Relaxed structures from a DFT study of these cases:
- cleavage on the (110) plane of ZrAl3 (I4/mmm); D023 structure
- the (110) surface of ZrAl3 (I4/mmm); D023 structure, a cut that shares one atomic plane's atoms between the two sides, with Al outermost on both sides

They can include metastable forms, forms that only their symmetry keeps from distorting, and reference structures, such as a clean host or a free molecule. Many lattices were held, and may come from another functional. Learned potentials proposed many of the starting structures, and made any amorphous part.

A slab (36 Al and 12 Zr atoms), relaxed in r2SCAN with the first 16 atoms held:
48
Lattice="5.6555 0 0 2.8277 8.6039 0 0 0 30.9" pbc="T T F"
Zr 2.828 2.043 13.319
Al 5.656 2.161 13.319
Al 2.828 6.443 13.319
Zr 5.656 6.561 13.319
Al 1.414 0 14.733
Al 4.242 0 14.733
Al 1.414 4.302 14.733
Al 4.242 4.302 14.733
Zr 5.656 2.043 16.147
Al 2.828 2.161 16.147
Al 5.656 6.443 16.147
Zr 2.828 6.561 16.147
Al 1.414 0 17.561
Al 4.242 0 17.561
Al 1.414 4.302 17.561
Al 4.242 4.302 17.561
Al 2.828 6.337 7.647
Zr 5.656 6.378 7.76
Al 4.254 8.555 8.884
Al 7.058 8.555 8.884
Al 4.259 4.346 9.212
Al 7.053 4.346 9.212
Al 2.828 2.135 10.198
Zr 5.656 1.975 10.441
Al 5.656 6.459 10.526
Zr 2.828 6.543 10.583
Al 1.424 0.002 11.861
Al 4.233 0.002 11.861
Al 1.427 4.288 11.931
Al 4.23 4.288 11.931
Zr 2.828 2.017 18.959
Al 5.656 2.164 18.958
Al 2.828 6.42 19.005
Zr 5.656 6.585 19.015
Al 1.421 0.002 20.446
Al 4.236 0.002 20.446
Al 4.257 4.311 20.365
Al 7.055 4.311 20.365
Zr 5.656 2.064 21.712
Al 2.828 2.151 21.765
Zr 2.828 6.63 21.864
Al 5.656 6.475 22.114
Al 1.433 4.26 23.087
Al 4.224 4.26 23.087
Al 1.429 0.053 23.415
Al 4.228 0.053 23.415
Zr 2.828 2.23 24.538
Al 5.656 2.264 24.652

A slab (36 Al and 12 Zr atoms), relaxed in r2SCAN with the first 12 atoms held:
48
Lattice="5.6555 0 0 2.8277 8.6039 0 0 0 29.5" pbc="T T F"
Al 1.414 0 13.32
Al 4.242 0 13.32
Al 1.414 4.302 13.32
Al 4.242 4.302 13.32
Zr 5.655 2.043 14.733
Al 2.828 2.161 14.733
Al 5.655 6.443 14.733
Zr 2.828 6.561 14.733
Al 1.414 0 16.147
Al 4.242 0 16.147
Al 1.414 4.302 16.147
Al 4.242 4.302 16.147
Al 2.828 6.336 6.229
Zr 5.655 6.374 6.343
Al 4.254 8.549 7.464
Al 7.057 8.549 7.464
Al 4.26 4.346 7.795
Al 7.051 4.346 7.795
Al 2.828 2.129 8.766
Zr 5.655 1.974 9.016
Al 5.655 6.454 9.116
Zr 2.828 6.539 9.17
Al 4.247 8.601 10.435
Al 7.064 8.601 10.435
Al 1.428 4.294 10.515
Al 4.228 4.294 10.515
Zr 2.828 2.019 11.865
Al 5.655 2.181 11.875
Al 2.828 6.44 11.922
Zr 5.655 6.586 11.922
Zr 2.828 2.018 17.545
Al 5.655 2.163 17.544
Al 2.828 6.422 17.592
Zr 5.655 6.584 17.602
Al 1.42 0.002 19.032
Al 4.236 0.002 19.032
Al 4.256 4.31 18.952
Al 7.055 4.31 18.952
Zr 5.655 2.065 20.297
Al 2.828 2.15 20.351
Zr 2.828 6.63 20.451
Al 5.655 6.474 20.701
Al 1.432 4.258 21.672
Al 4.224 4.258 21.672
Al 1.426 0.054 22.003
Al 4.229 0.054 22.003
Zr 2.828 2.23 23.123
Al 5.655 2.268 23.238

A slab (36 Al and 12 Zr atoms), relaxed in r2SCAN with the first 12 atoms held:
48
Lattice="5.6555 0 0 2.8277 8.6039 0 0 0 29.5" pbc="T T F"
Zr 2.828 2.043 13.319
Al 5.655 2.161 13.319
Al 2.828 6.443 13.319
Zr 5.655 6.561 13.319
Al 1.414 0 14.733
Al 4.242 0 14.733
Al 1.414 4.302 14.733
Al 4.242 4.302 14.733
Zr 5.655 2.043 16.147
Al 2.828 2.161 16.147
Al 5.655 6.443 16.147
Zr 2.828 6.561 16.147
Al 1.353 0 6.284
Al 4.302 0 6.284
Al 5.655 2.112 7.445
Al 2.828 6.492 7.445
Zr 2.828 2.055 7.721
Zr 5.655 6.548 7.721
Al 1.393 0 9.041
Al 4.263 0 9.041
Al 1.414 4.302 9.036
Al 4.242 4.302 9.036
Zr 5.655 2.015 10.505
Al 2.828 2.203 10.487
Al 5.655 6.4 10.487
Zr 2.828 6.589 10.505
Al 1.403 0 11.914
Al 4.252 0 11.914
Al 1.414 4.302 11.893
Al 4.242 4.302 11.893
Al 1.414 4.302 17.547
Al 4.242 4.302 17.547
Al 1.415 0 17.574
Al 4.241 0 17.574
Zr 2.828 2.002 18.98
Al 5.655 2.137 18.978
Al 2.828 6.467 18.978
Zr 5.655 6.602 18.98
Al 1.414 4.302 20.301
Al 4.242 4.302 20.301
Al 1.425 0 20.556
Al 4.231 0 20.556
Zr 5.655 2.115 21.774
Zr 2.828 6.489 21.774
Al 2.828 2.187 21.909
Al 5.655 6.417 21.909
Al 1.414 4.302 22.994
Al 4.242 4.302 22.994

A slab (36 Al and 12 Zr atoms), relaxed in r2SCAN with the first 12 atoms held:
48
Lattice="5.6555 0 0 2.8277 8.6039 0 0 0 29.5" pbc="T T F"
Zr 2.828 2.043 13.319
Al 5.656 2.161 13.319
Al 2.828 6.443 13.319
Zr 5.656 6.561 13.319
Al 1.414 0 14.733
Al 4.242 0 14.733
Al 1.414 4.302 14.733
Al 4.242 4.302 14.733
Zr 5.656 2.043 16.147
Al 2.828 2.161 16.147
Al 5.656 6.443 16.147
Zr 2.828 6.561 16.147
Al 1.416 4.306 6.479
Al 4.24 4.306 6.479
Al 2.828 6.435 7.548
Al 5.656 2.187 7.553
Zr 2.828 2.114 7.695
Zr 5.656 6.49 7.697
Al 1.403 0 8.909
Al 4.253 0 8.909
Al 1.415 4.302 9.166
Al 4.241 4.302 9.166
Zr 5.656 2.002 10.488
Al 2.828 2.136 10.49
Al 5.656 6.463 10.491
Zr 2.828 6.602 10.489
Al 1.414 0 11.891
Al 4.242 0 11.891
Al 1.414 4.302 11.922
Al 4.242 4.302 11.922
Al 1.414 4.302 17.544
Al 4.242 4.302 17.544
Al 1.413 0 17.576
Al 4.243 0 17.576
Zr 2.828 2.002 18.978
Al 5.656 2.142 18.975
Al 2.828 6.459 18.976
Zr 5.656 6.602 18.978
Al 1.414 4.302 20.301
Al 4.242 4.302 20.301
Al 1.425 0 20.556
Al 4.231 0 20.556
Zr 5.656 2.114 21.77
Zr 2.828 6.49 21.773
Al 2.828 2.172 21.918
Al 5.656 6.423 21.916
Al 1.415 4.299 22.988
Al 4.241 4.299 22.988
